We ran optB88-vdW on Ag substituting for Sr (4-fold site) in SrHfO₃ [Cmcm, no. 63] (1 out of 8) (remark: doubtful: it includes the strain energy of another functional's geometry) and found that its energy of substitution is 7.8 eV.

We ran DFT (r2SCAN) on Zr₄PtGa₃ [Pmm2, no. 25] and found that its DOS near EF (about ±0.4 eV) is 0.625 states/eV per atom.